{"compound": "trigonal FOY", "system": "-2.4% biaxial strain parallel to (0001)", "method": "DFT-PBEsol", "mean in-plane stress, positive in tension [GPa]": -6.505}
{"compound": "24R-CSi", "system": "+3.6% biaxial strain parallel to (0001), zero out-of-plane strain", "method": "DFT (LDA)", "mean in-plane stress, positive in tension [GPa]": 19.09}
{"compound": "In2GeSiO7", "space_group": "Cm", "system": "+2.4% biaxial strain in the (010) plane, other dimensions held", "method": "DFT-PBE", "mean in-plane stress, positive in tension [GPa]": 6.758}
{"compound": "Mo₄SeTe₇", "space_group": "Pm", "system": "-2.4% biaxial strain parallel to (001)", "method": "rev-vdW-DF2", "mean in-plane stress, positive in tension [GPa]": -4.095}
{"compound": "Al₂CuRh", "space_group": "P4mm", "system": "-1% biaxial strain parallel to (001)", "method": "DFT-PBE", "remark": "doubtful", "mean in-plane stress, positive in tension [GPa]": -2.017}
{"compound": "Cs4RhCuC4", "space_group": "P-3m1", "system": "+3% biaxial strain in the (11-20) plane", "method": "DFT-PBEsol", "mean in-plane stress, positive in tension [GPa]": 3.445}
{"compound": "Au₂Br₃Cl₃Cs₂", "space_group": "Fmm2", "system": "-2.4% biaxial strain parallel to (100)", "method": "DFT-PBE", "mean in-plane stress, positive in tension [GPa]": -0.564}
{"compound": "TaAs", "space_group": "I41md", "system": "-2.25% biaxial strain in the (001) plane", "method": "DFT-r2SCAN", "mean in-plane stress, positive in tension [GPa]": -8.304}
{"compound": "ClNPt₂", "space_group": "P4̄m2", "system": "-1.6% biaxial strain parallel to (001)", "method": "DFT-PBEsol", "mean in-plane stress, positive in tension [GPa]": -2.640}
{"compound": "wurtzite GaN", "space_group": "P6₃mc", "system": "-1.5% biaxial strain parallel to (112̄0)", "method": "DFT-PBEsol", "remark": "doubtful", "mean in-plane stress, positive in tension [GPa]": -6.122}
{"compound": "CuKN₂Ti", "space_group": "P4̄m2", "system": "+1% biaxial strain parallel to (001)", "method": "DFT (LDA)", "remark": "doubtful", "mean in-plane stress, positive in tension [GPa]": 2.608}
{"compound": "monoclinic HfO₂", "system": "-1.2% biaxial strain parallel to (001)", "method": "DFT-r2SCAN", "mean in-plane stress, positive in tension [GPa]": -5.499}
{"compound": "SrHfCu10", "space_group": "P6/mmm", "system": "+1.5% biaxial strain in the (10-10) plane", "method": "DFT-PBEsol", "remark": "doubtful", "mean in-plane stress, positive in tension [GPa]": 3.004}
{"compound": "beta-quartz O₂Si", "system": "+2% biaxial strain parallel to (0001)", "method": "DFT-PBE", "mean in-plane stress, positive in tension [GPa]": 2.909}
{"compound": "tetragonal KNbO₃", "system": "-1.6% biaxial strain parallel to (001)", "method": "DFT-PBE", "remark": "doubtful", "mean in-plane stress, positive in tension [GPa]": -2.379}
{"compound": "CuRh", "space_group": "P6̄m2", "system": "-2% biaxial strain parallel to (0001)", "method": "SCAN", "mean in-plane stress, positive in tension [GPa]": -10.04}
{"compound": "Ge₄SiSn", "space_group": "Imm2", "system": "-2% biaxial strain parallel to (001)", "method": "DFT-PBEsol", "mean in-plane stress, positive in tension [GPa]": -2.451}
{"compound": "HfO₄W", "space_group": "Pc", "system": "-0.75% biaxial strain parallel to (100)", "method": "MACE-MPA-0 (machine-learned potential)", "mean in-plane stress, positive in tension [GPa]": -2.495}
{"compound": "Au₂In₃Pd", "space_group": "Cmmm", "system": "-1% biaxial strain parallel to (100)", "method": "DFT-r2SCAN", "mean in-plane stress, positive in tension [GPa]": -1.101}
{"compound": "As₂In₅PSb₂", "space_group": "Cm", "system": "-3.6% biaxial strain parallel to (010)", "method": "DFT-PBEsol", "mean in-plane stress, positive in tension [GPa]": -3.592}
{"compound": "Al₂LaLuO₆", "space_group": "R32", "system": "+1.2% biaxial strain parallel to (0001)", "method": "DFT-PBEsol", "mean in-plane stress, positive in tension [GPa]": 5.551}
{"compound": "Ge₇Si₉", "space_group": "Pm", "system": "-2.4% biaxial strain parallel to (010)", "method": "DFT-PBEsol", "mean in-plane stress, positive in tension [GPa]": -4.586}
{"compound": "CaCu3Zn2", "space_group": "Cmmm", "system": "-1% biaxial strain in the (010) plane", "method": "DFT-PBE", "remark": "doubtful", "mean in-plane stress, positive in tension [GPa]": -1.359}
{"compound": "Ge₂N₄Si", "space_group": "Cc", "system": "-3% biaxial strain parallel to (010)", "method": "DFT-PBEsol", "mean in-plane stress, positive in tension [GPa]": -14.29}
{"compound": "CuHf₂Ni", "space_group": "Amm2", "system": "+1% biaxial strain parallel to (001), zero out-of-plane strain", "method": "DFT-PBEsol", "remark": "doubtful", "mean in-plane stress, positive in tension [GPa]": 3.283}
{"compound": "Ag₃Al₈Cu", "space_group": "C222", "system": "-1.6% biaxial strain parallel to (001)", "method": "DFT-r2SCAN", "mean in-plane stress, positive in tension [GPa]": -3.192}
{"compound": "GeN₄SiSn", "space_group": "Pm", "system": "+2% biaxial strain parallel to (001)", "method": "DFT-PBE", "mean in-plane stress, positive in tension [GPa]": 5.228}
{"compound": "CN₃Nb₃Ti", "space_group": "P4/mmm", "system": "-1% biaxial strain parallel to (001)", "method": "DFT-r2SCAN", "mean in-plane stress, positive in tension [GPa]": -7.283}
{"compound": "Cd₂MgO₄Zn", "space_group": "Cmc2₁", "system": "-3.6% biaxial strain parallel to (010), zero out-of-plane strain", "method": "DFT-r2SCAN", "mean in-plane stress, positive in tension [GPa]": -10.28}
{"compound": "SiYb", "space_group": "Cmcm", "system": "+2% biaxial strain parallel to (100)", "method": "DFT-PBE", "mean in-plane stress, positive in tension [GPa]": 2.145}
{"compound": "hexagonal Cu₅Gd", "system": "-1% biaxial strain parallel to (0001)", "method": "MACE-MPA-0 (machine-learned potential)", "mean in-plane stress, positive in tension [GPa]": -1.862}
{"compound": "SrLaCuO4", "space_group": "Cmmm", "system": "-2.4% biaxial strain in the (001) plane", "method": "DFT-PBEsol", "remark": "doubtful", "mean in-plane stress, positive in tension [GPa]": -6.303}